Simulation summary

isolated Ag adatom on Cu(111) under 3% biaxial tensile strain
functional: RPBE
remark: the same calculation in r2SCAN+rVV10 missed its lab check on metal adatoms
adatom adsorption energy, E$_{ads}$ = E(slab+atom) − E(slab) − E(atom): -1.786 eV